{"formula": "monoclinic ZrO2", "sg": "P21/c", "case": "Ge on Zr's site next to a vacancy of Zr", "xc": "PBE0", "remark": "Ge_Zr–v_Zr(-6) may not be converged; v_Zr can rearrange into a lower defect", "binding energy of the complex for (Ge_Zr-V_Zr) (q = -6) formed from Ge_Zr (q = -2) + V_Zr (q = -4) (positive if bound) [eV]": -0.72}
{"formula": "HgZnSe2", "sg": "Pna21", "case": "native Hg interstitial", "xc": "r2SCAN+rVV10 with HSE06 band edges", "remark": "further charges may be stable", "number of unpaired electrons in the +2 charge state": 0.00, "number of unpaired electrons in the +1 charge state": 1, "number of unpaired electrons in the 0 charge state": 0.00}
{"formula": "CuMnTe4", "sg": "P2/m", "case": "(10-1) surface plane, terminated by half a plane of Cu over Te", "xc": "r2SCAN+rVV10", "workfunction [eV]": 5.11}
{"formula": "FeCo3Al2", "sg": "P4/mmm", "case": "(100) surface plane, terminated by half a plane of FeAl2 over 3 Co", "xc": "DFT-r2SCAN", "surface energy per unit area [J/m2]": 2.89}
{"formula": "TlCaSeBr", "sg": "R3m", "xc": "r2SCAN+rVV10", "calculated band gap Eg [eV]": 2.58}
{"formula": "HoCuPb", "sg": "P63mc", "case": "(0001) surface plane, terminated by Cu over Pb and, on the other side, terminated by Ho over Pb", "xc": "DFT-r2SCAN", "surface energy γ̄ (mean of top and bottom surfaces) [J/m2]": 1.49, "azimuthally averaged mean surface stress (tensile > 0) [N/m]": 0.5}
{"formula": "FeV2S4", "sg": "C2/m", "case": "(110) surface plane, terminated by S over V", "xc": "DFT-r2SCAN", "shift of the outer S atoms toward the vacuum, relative to the slab midplane [Å]": 0.13}
{"formula": "Bi25GaO39", "sg": "P1", "case": "N-on-O substitution, 1a site at (0.32, 0.53, 0.42)", "xc": "r2SCAN with HSE06 band edges", "charge-state transition level (+/0) referenced to the VBM [eV]": 0.50, "charge-state transition level (+/0) under the CBM [eV]": 2.92, "charge-state transition level (0/-) referenced to the VBM [eV]": 0.97, "charge-state transition level (0/-) under the CBM [eV]": 2.46}
{"formula": "Ba6ZnAl", "sg": "I4/mmm", "case": "(001) surface plane, terminated by Ba over Ba and, on the other side, terminated by 2 Ba over ZnAl", "xc": "DFT-r2SCAN", "surface energy γ̄ (mean of top and bottom surfaces) [J/m2]": 0.27, "azimuthally averaged mean surface stress (tensile > 0) [N/m]": 0.2}
{"formula": "L10 iron platinum", "case": "(100) surface plane, terminated by half a plane of Fe over Pt", "xc": "DFT-r2SCAN", "surface energy per unit area [J/m2]": 2.26}
{"formula": "InAl3As4", "sg": "P-43m", "case": "Al vacancy", "xc": "r2SCAN with HSE06 band edges", "zero-phonon energy for electron capture at a centre of charge -1 [eV]": 1.20, "Franck–Condon shift for electron capture at charge -1 [eV]": 0.18, "mean energy of the phonons coupled to electron capture by a center of charge -1 [meV]": 26, "lower limit on the Huang–Rhys factor for electron capture by a center of charge -1": 6.9, "classical CC-diagram barrier to nonradiative electron trapping by a defect of charge -1 [eV]": 1.44, "luminescence band maximum for radiative capture of an electron by the defect with charge -1 [eV]": 1.02}
{"formula": "ZrNiP2", "sg": "P4/nmm", "case": "(001) surface plane, terminated by half a plane of P over Zr", "xc": "DFT-r2SCAN", "isotropic surface stress f (tensile positive) [N/m]": 1.6}
{"formula": "SnS0.9Te0.1", "sg": "Pnma", "case": "random alloy", "xc": "r2SCAN+rVV10", "E_f [eV/atom]": -0.48}
{"formula": "α-quartz SiO2", "sg": "P3221", "case": "Zr on Si's site next to a vacancy of Si", "xc": "DFT-r2SCAN", "remark": "a lower state of Zr_Si–v_Si(+1) may be missing; Zr_Si–v_Si can rearrange into a lower defect", "charge-state transition level (+/0) referenced to the VBM [eV]": 0.30}
{"formula": "K2AuP", "sg": "Cmcm", "case": "Tm-on-Au substitution", "xc": "DD-RSH-CAM", "remark": "4f levels left out", "charge-state transition level (2+/+) referenced to the VBM [eV]": 0.36, "charge-state transition level (2+/+) under the CBM [eV]": 1.58, "charge-state transition level (+/0) referenced to the VBM [eV]": 0.96, "charge-state transition level (+/0) under the CBM [eV]": 0.98}
{"formula": "LiCaTmF6", "sg": "P42nm", "case": "F vacancy, 4c position, (x, y, z) = (0.2, 0.2, 0.51)", "xc": "DD-RSH-CAM", "remark": "further charges may be stable; 4f levels left out", "charge-state transition level (+/0) referenced to the VBM [eV]": 10.77, "charge-state transition level (+/0) under the CBM [eV]": 2.83, "charge-state transition level (0/-) referenced to the VBM [eV]": 11.66, "charge-state transition level (0/-) under the CBM [eV]": 1.94}